Computed values

Calculations on tetragonal ZrO₂ (P4₂/nmc) with r2SCAN+rVV10 yield a ρ of 6.09 g/cm³ and a cohesive energy Ec of 7.67 eV atom⁻¹. In experiments on it, the density is 6.1 g/cm³ (tetragonal, high-temperature form). In experiments on ZrO2 (phase not stated), the cohesive energy is 7.573 eV per atom (heats of formation).

Calculations on orthorhombic ordered Hg₀.₄Zn₀.₆Te (Cmc2₁) with r2SCAN+rVV10 yield a ρ of 6.72 g/cm³, an energy above the convex hull of competing phases of 9 meV atom⁻¹ and a cohesive energy Ec of 2.28 eV atom⁻¹.

With r²SCAN, we obtain for trigonal Co₂Ni₃In (P3m1) a ρ of 8.89 g/cm³, an energy above the convex hull of competing phases of 96 meV atom⁻¹, a cohesive energy Ec of 4.30 eV atom⁻¹ and a DOS at EF of 0.68 per eV per atom.

Calculations on rhombohedral AgRuO₃ (R3̄) with r²SCAN yield a ρ of 6.72 g/cm³ and a cohesive energy Ec of 4.34 eV atom⁻¹.

Calculations on hexagonal ZrNiP (P6̄m2) with r2SCAN+rVV10 yield a ρ of 6.85 g/cm³, a cohesive energy Ec of 6.08 eV atom⁻¹ and a DOS at EF of 0.592 per eV per atom.

With r²SCAN, we obtain for orthorhombic TiNbNi₂ (Pmmn) a ρ of 7.70 g/cm³, an energy above the convex hull of competing phases of 68 meV atom⁻¹, a cohesive energy Ec of 5.37 eV atom⁻¹ and a DOS at EF of 0.62 per eV per atom.

Calculations on monoclinic PmTaBr₈ (P2₁/c) with r2SCAN+rVV10 yield a ρ of 5.08 g/cm³.

With r²SCAN, we obtain for orthorhombic Ti₃B₂ (Cmcm) a ρ of 4.44 g/cm³, an energy above the convex hull of competing phases of 120 meV atom⁻¹, a cohesive energy Ec of 5.88 eV atom⁻¹ and a DOS at EF of 0.74 per eV per atom.

With r²SCAN, we obtain for MnAlSi (Pnma) a ρ of 5.15 g/cm³, an energy above the convex hull of competing phases of 61 meV atom⁻¹ and a cohesive energy Ec of 4.09 eV atom⁻¹.

With rev-vdW-DF2, we obtain for monoclinic K₃TaSe₅ (P2₁) a ρ of 4.60 g/cm³, an energy above the convex hull of competing phases of 41 meV atom⁻¹ and a DOS at EF of 0.50 per eV per atom.

Calculations on triclinic BaGeO₂(SO₄) (P1̄) with r²SCAN yield a ρ of 4.21 g/cm³, an energy above the convex hull of competing phases of 58 meV atom⁻¹ and a cohesive energy Ec of 5.06 eV atom⁻¹.

With r2SCAN+U, we obtain for PrCoO3 (R-3c) a ρ of 7.50 g/cm³ and an energy above the convex hull of competing phases of -33 meV atom⁻¹. In the lab, PrCoO3 (perovskite, Pnma) shows a density of 7.575 g/cm³ (from unit-cell volume).